DFT results

Compound	Case	Method	Remark	Result
benzene adsorbed on bare C54-TiSi2(001)	coverage 0.64 per nm², intact	rev-vdW-DF2	the thin slab distorts; the surface is metastable, as it has a lower form	shortest bond from adsorbate C to surface Ti 2.75 angstrom
CH2 on an initially clean (100) surface of TiN	0.86 intact molecules per nm²	r²SCAN+rVV10	-	shortest bond from adsorbate C to surface Ti 2.16 angstrom; shortest bond from adsorbate C to surface N 1.46 angstrom; largest change in C-H bond length on adsorption 0.032 angstrom
pyrrole adsorbed on bare anatase TiO2(101)	0.86 intact molecules per nm²	r²SCAN+rVV10	-	shortest bond from adsorbate C to surface Ti 2.75 angstrom; shortest donor-H-to-acceptor distance in N-H···O hydrogen bonds from the adsorbate 2.11 angstrom; maximum adsorption-induced C–C bond length change 0.012 angstrom; largest change in C-N bond length on adsorption -0.010 angstrom
CH2CH adsorbed on Al-terminated γ-TiAl(110)	-	rev-vdW-DF2	-	shortest C–Ti bond length between adsorbate and surface 2.17 angstrom; shortest C–Al bond length between adsorbate and surface 2.07 angstrom; shortest H–Ti bond length between adsorbate and surface 1.88 angstrom; max. C-H bond length (adsorbate) 1.16 angstrom; C-C bond length of the adsorbed species 1.49 angstrom
surface-bound CNH on (210)-oriented TiSi (silicon termination, axial lengths b < c < a)	-	rev-vdW-DF2	-	shortest C–Ti bond length between adsorbate and surface 1.98 angstrom; shortest C–Si bond length between adsorbate and surface 2.10 angstrom; shortest N–Ti bond length between adsorbate and surface 2.21 angstrom; C–N bond length in the adsorbate 1.36 angstrom; N–H bond length in the adsorbate 1.03 angstrom